Calculated properties

[r²SCAN+rVV10] clean Si(100) p(2×2) with buckled dimers, reaction H2O → OH* + H* (dissociative adsorption), cell area 1.18 nm²: saddle-point distance R(H···Si) of the bond formed in the reaction = 1.86 angstrom, saddle-point distance R(O···Si) of the bond formed in the reaction = 1.81 angstrom, saddle-point distance R(H···O) of the bond broken in the reaction = 1.27 angstrom, TS imaginary frequency (lower bound) = 1259 cm⁻¹